intermetallic CaAu₄Bi₂ in No. 166 / r2SCAN / calculated band gap 0.00 eV
intermetallic Ti₂Ta₂CoAl₇ in No. 44 / SevenNet-l3i5 (machine-learned potential) / formation energy from the elements -0.39 eV atom⁻¹
intermetallic Pt₃Ni in No. 123, +0.8% uniaxial strain along [001] / PBEsol / average transverse strain -0.283 %
Rb₅CuAs₂ (rubidium copper arsenide) in No. 166 / HSE06 / calculated minimum direct band gap 1.360 eV
intermetallic UNi₄Al in No. 216, +2% biaxial strain in the (001) plane / r2SCAN+rVV10 / E_strained − E_unstrained 7.027 meV atom⁻¹ / mean biaxial stress (tension positive) 4.140 GPa
HfTa₂C (hafnium tantalum carbide) in No. 65, +2% uniaxial strain along [100] / PET-MAD-S 1.6 (machine-learned potential) / E_strained − E_unstrained 4.889 meV atom⁻¹ / uniaxial stress σ (positive in tension) 4.899 GPa
Ta3MoW2C3 in P3m1 / PBEsol / compression modulus 295 GPa
intermetallic NiLi₈ in No. 139 / r2SCAN (remark: doubtful) / volume 17.0 Å³ per atom
In3Se4 in R-3m, -3.6% uniaxial strain along [1-100], other dimensions held / LDA / calculated band gap 0.00 eV [measured: In3Se4 (phase not stated): optical gap = 0.55 eV (approximate, self-doped n-type)]
B-Ta₂O₅ in No. 15 / r2SCAN / hole effective mass (harmonic mean over directions) 3.908 m_e
Y₂Si₂O₇ in No. 227, +1% uniaxial strain along [110], other dimensions held / mTASK (remark: doubtful) / electron effective mass 1.45 m_e
Sr₃Sc₂O₇ (strontium scandium oxide) in No. 139, +0.75% biaxial strain in the (001) plane / r2SCAN / DOS near EF (about ±0.4 eV) 0.919 states/eV per atom / E_strained − E_unstrained 1.100 meV atom⁻¹ / mean biaxial stress (tension positive) 1.760 GPa
SnTa₂S₂Se₄ in No. 156 / r2SCAN+D3(BJ) / D_calc 6.892 g/cm3 / mean nearest-neighbour distance 2.595 angstrom / lattice constant a 3.490 angstrom / unit cell dimension c 19.66 angstrom / avg. NN distance at the Sn site (6 neighbors) 2.580 angstrom
intermetallic CaCo₅ in No. 191 / r2SCAN (remark: doubtful: it includes the strain energy of another functional's geometry) / formation energy from the elements 0.08 eV atom⁻¹
cubic spinel Ge₃N₄, -2.4% biaxial strain in the (110) plane / BLYP+D3(BJ) / electron effective mass 0.25 m_e
CsNaCd2Sb2 in P-3m1, +3% uniaxial strain along [1-100], other dimensions held / r2SCAN / DOS near EF (about ±0.2 eV) 0.089 states/eV per atom / E_strained − E_unstrained 4.936 meV atom⁻¹ / uniaxial stress σ (positive in tension) 1.684 GPa